Formula & Symmetry & System & Method & Remark & Result \\
\hline
RbOH (rubidium hydroxide) & Cmcm, orthorhombic & +2% biaxial strain in the (001) plane, other dimensions held & PBE & - & energy relative to the unstrained cell 0.673 meV/atom; mean in-plane stress, positive in tension 0.497 GPa \\
Er & Fm-3m & +1.6% uniaxial strain along [001], other dimensions held & MACE-MPA-0 (machine-learned potential) & - & energy relative to the unstrained cell 1.719 meV/atom; uniaxial stress, positive in tension 1.101 GPa \\
BiSrO3 & P2_1/c, monoclinic & +4.5% biaxial strain in the (001) plane & r²SCAN & - & energy relative to the unstrained cell 42.50 meV/atom; mean in-plane stress, positive in tension 9.422 GPa \\
PdNiGe2 & Pmn21 & -2.4% biaxial strain in the (010) plane, other dimensions held & MACE-MPA-0 (machine-learned potential) & - & energy relative to the unstrained cell 14.57 meV/atom; mean in-plane stress, positive in tension -6.912 GPa \\
C15 Co2Ti & Fd-3m, cubic & +3% uniaxial strain along [001] & r²SCAN & doubtful: it includes the strain energy of another functional's geometry & energy relative to the unstrained cell 7.167 meV/atom \\
InGaAsSb & R3m & +3% biaxial strain in the (10-10) plane, other dimensions held & MACE-MPA-0 (machine-learned potential) & - & energy relative to the unstrained cell 16.96 meV/atom; mean in-plane stress, positive in tension 2.844 GPa \\
CaCl2 & Fm-3m & +3% biaxial strain in the (001) plane, other dimensions held & PBEsol & - & energy relative to the unstrained cell 14.16 meV/atom; mean in-plane stress, positive in tension 2.927 GPa \\
C15 Co2Hf & Fd-3m, cubic & +1% uniaxial strain along [001] & PET-OMat-S (machine-learned potential) & - & energy relative to the unstrained cell 0.661 meV/atom; uniaxial stress, positive in tension 1.584 GPa \\
ZnCdSSe & P3m1, trigonal & +3% biaxial strain in the (11-20) plane, other dimensions held & r²SCAN & doubtful & energy relative to the unstrained cell 17.60 meV/atom \\
Ga3InAs4 & Cm, monoclinic & +1.6% biaxial strain in the (100) plane & rSCAN & - & energy relative to the unstrained cell 5.806 meV/atom; mean in-plane stress, positive in tension 2.385 GPa \\
InGaN2 & R3m & -0.5% uniaxial strain along [0001] & GFN1-xTB (tight binding) & - & energy relative to the unstrained cell 0.141 meV/atom; uniaxial stress, positive in tension -0.628 GPa \\
Al3Ga3In2N8 & Pm, monoclinic & -0.5% biaxial strain in the (100) plane & PBEsol & - & energy relative to the unstrained cell 0.612 meV/atom; mean in-plane stress, positive in tension -1.527 GPa \\
AlGa2In3P6 & P3m1, trigonal & +2.4% biaxial strain in the (0001) plane & PBEsol & - & energy relative to the unstrained cell 12.07 meV/atom; mean in-plane stress, positive in tension 3.486 GPa \\
ScInN2 & P4/mmm & +3% uniaxial strain along [001], other dimensions held & SevenNet-0 (machine-learned potential) & - & energy relative to the unstrained cell 9.426 meV/atom; uniaxial stress, positive in tension 7.846 GPa \\
HfO2 (hafnium dioxide) & P4_2/nmc, tetragonal & -2.4% uniaxial strain along [001] & PBEsol & - & energy relative to the unstrained cell 7.166 meV/atom; uniaxial stress, positive in tension -8.708 GPa \\
Ti3Zr3Hf2N8 & P2/m, monoclinic & -1.5% biaxial strain in the (001) plane & SevenNet-l3i5 (machine-learned potential) & - & energy relative to the unstrained cell 8.590 meV/atom; mean in-plane stress, positive in tension -8.471 GPa \\